DFT results

Q: What does r²SCAN give for enargite-type Cu3PSe4?
A: The ν of the strongest IR band is 341 cm⁻¹, the highest infrared intensity among the vibrational modes is 243 km/mol, the total infrared absorption intensity is 741 km/mol and the maximum polar-mode LO frequency ω_LO is 379 cm⁻¹.

Task: estimate the r²SCAN result for Ta4Cu2O11 (space group C2/c).
Answer: ν of the strongest IR band 300 cm⁻¹, highest infrared intensity among the vibrational modes 4201 km/mol, total infrared absorption intensity 26989 km/mol and maximum polar-mode LO frequency ω_LO 896 cm⁻¹

Task: estimate the r²SCAN+rVV10 and r²SCAN result for MgCaSrSbAs (space group Cmc21).
Answer: ν of the strongest IR band 173 cm⁻¹, highest infrared intensity among the vibrational modes 403 km/mol, total infrared absorption intensity 1451 km/mol and maximum polar-mode LO frequency ω_LO 305 cm⁻¹

Task: estimate the r²SCAN result for HfCu2S3 (space group P21/m).
Answer: ν of the strongest IR band 167 cm⁻¹, highest infrared intensity among the vibrational modes 891 km/mol, total infrared absorption intensity 1845 km/mol and maximum polar-mode LO frequency ω_LO 401 cm⁻¹

Q: What does r²SCAN give for langasite-type NbAl3Sr3Si2O14?
A: The ν of the strongest IR band is 725 cm⁻¹, the highest infrared intensity among the vibrational modes is 2523 km/mol, the total infrared absorption intensity is 18069 km/mol and the maximum polar-mode LO frequency ω_LO is 1049 cm⁻¹.

Task: estimate the r²SCAN+rVV10 and r²SCAN result for BiAsN (space group Cm).
Answer: ν of the strongest IR band 175 cm⁻¹, highest infrared intensity among the vibrational modes 20.6 km/mol, total infrared absorption intensity 53.6 km/mol and maximum polar-mode LO frequency ω_LO 2385 cm⁻¹

Task: estimate the r²SCAN result for smithsonite (ZnCO3).
Answer: ν of the strongest IR band 1410 cm⁻¹, highest infrared intensity among the vibrational modes 3100 km/mol, total infrared absorption intensity 3910 km/mol and maximum polar-mode LO frequency ω_LO 1576 cm⁻¹

Task: estimate the r²SCAN result for TaLaSr2O6 (space group P21/c).
Answer: ν of the strongest IR band 256 cm⁻¹, highest infrared intensity among the vibrational modes 1538 km/mol, total infrared absorption intensity 11425 km/mol and maximum polar-mode LO frequency ω_LO 666 cm⁻¹

Q: What does r²SCAN+rVV10 and r²SCAN give for MoW3Te4Se4 (space group P3m1)?
A: The ν of the strongest IR band is 242 cm⁻¹, the highest infrared intensity among the vibrational modes is 293 km/mol, the total infrared absorption intensity is 497 km/mol and the maximum polar-mode LO frequency ω_LO is 298 cm⁻¹.

Task: estimate the r²SCAN+rVV10 and PBEsol+U result for MnAg2GeSe4 (space group Pmn21).
Answer: ν of the strongest IR band 256 cm⁻¹, highest infrared intensity among the vibrational modes 195 km/mol, total infrared absorption intensity 1079 km/mol and maximum polar-mode LO frequency ω_LO 287 cm⁻¹

Q: What does r²SCAN and HSE06 give for AgCu2F6 (space group P21/c)?
A: The ν of the strongest IR band is 477 cm⁻¹, the highest infrared intensity among the vibrational modes is 631 km/mol, the total infrared absorption intensity is 2050 km/mol and the maximum polar-mode LO frequency ω_LO is 598 cm⁻¹.

Task: estimate the r²SCAN result for Ba2NbO9P2F (space group P21).
Answer: ν of the strongest IR band 870 cm⁻¹, highest infrared intensity among the vibrational modes 2394 km/mol, total infrared absorption intensity 12258 km/mol and maximum polar-mode LO frequency ω_LO 1176 cm⁻¹

Task: estimate the r²SCAN result for Zn4Se3S (space group R3m).
Answer: ν of the strongest IR band 212 cm⁻¹, highest infrared intensity among the vibrational modes 407 km/mol, total infrared absorption intensity 1623 km/mol and maximum polar-mode LO frequency ω_LO 329 cm⁻¹

Task: estimate the r²SCAN and HSE06 result for AgPdF4 (space group C2/m).
Answer: ν of the strongest IR band 523 cm⁻¹, highest infrared intensity among the vibrational modes 722 km/mol, total infrared absorption intensity 1391 km/mol and maximum polar-mode LO frequency ω_LO 593 cm⁻¹

Q: What does r²SCAN give for SnSrF6 (space group Fm-3m)?
A: The ν of the strongest IR band is 559 cm⁻¹, the highest infrared intensity among the vibrational modes is 1225 km/mol, the total infrared absorption intensity is 1754 km/mol and the maximum polar-mode LO frequency ω_LO is 623 cm⁻¹.

Q: What does r²SCAN give for TiNa4O4 (space group P-1)?
A: The ν of the strongest IR band is 708 cm⁻¹, the highest infrared intensity among the vibrational modes is 844 km/mol, the total infrared absorption intensity is 3743 km/mol and the maximum polar-mode LO frequency ω_LO is 811 cm⁻¹.